DFT results

AlZn [P6̄m2], In_Al defect, sublattice concentration 1/18 by PBE+D3 (remark: doubtful) -> N(E) within ~0.4 eV of E_F 0.317 states/eV per atom
LuAu2In [Fm-3m] by WC -> N(E) within ~0.4 eV of E_F 0.368 states/eV per atom
ordered AlSe₀.₅S₀.₅, Vac_S× defect in a sheet, cell size N_atoms = 36 by GGA-PBEsol -> thickness between the outermost atoms 5.085 Å, avg. 1NN radial relaxation around the defect (+ outward, − inward) -0.214 Å, maximum host-atom displacement 0.254 Å
ordered YInAl₁.₅Ga₀.₅O₆ [R3] by GGA-PBE -> m_h* (harmonic average over directions) 1.744 m0